{"compound": "DyTi2Ga4", "space_group": "I4/mmm", "method": "r²SCAN", "density of states within about 0.4 eV of the Fermi energy [states/eV per atom]": 0.794, "spin polarization near the Fermi level [%]": -38.13, "largest local spin magnetic moment μ_spin [μB]": 4.907}
{"compound": "Pd12Ag3Ga", "space_group": "P4/mmm", "system": "Pt substituting for Ag (site 1 of 2), 1 in 6", "method": "r²SCAN", "density of states within about 0.4 eV of the Fermi energy [states/eV per atom]": 1.028}